DFT results

## V2Pd3Pt3 (space group Pmmm)
PBEsol results
minimum optical phonon frequency ω_min at the Γ point (imaginary modes negative): 85.97 1/cm

## Ga8Te3Se (space group Amm2)
r²SCAN results
minimum optical phonon frequency ω_min at the Γ point (imaginary modes negative): -74.25 1/cm

## In3S4 (space group P-43m)
PET-OMat-S (machine-learned potential) results
minimum optical phonon frequency ω_min at the Γ point (imaginary modes negative): 61.25 1/cm

## Zn5S4Te (space group I-4)
SevenNet-0 (machine-learned potential) results
minimum optical phonon frequency ω_min at the Γ point (imaginary modes negative): 72.70 1/cm

## Mn2ZnC (space group R-3m)
PET-OMat-S (machine-learned potential) results
minimum optical phonon frequency ω_min at the Γ point (imaginary modes negative): 119.4 1/cm

## Al3NiRu (space group P3m1)
PBEsol results
minimum optical phonon frequency ω_min at the Γ point (imaginary modes negative): 190.1 1/cm

## Zn6CTeCl6 (space group P4/mmm)
PET-OMat-S (machine-learned potential) results
minimum optical phonon frequency ω_min at the Γ point (imaginary modes negative): -250.0 1/cm

## SiO2 (space group P21/c)
PBEsol results
minimum optical phonon frequency ω_min at the Γ point (imaginary modes negative): 15.27 1/cm
direction-averaged optical dielectric constant: 2.128
direction-averaged n(0): 1.459
experimental value: SiO2 (amorphous): electronic permittivity 2.25; SiO2 (amorphous, fused quartz): refractive index 1.46 (visible)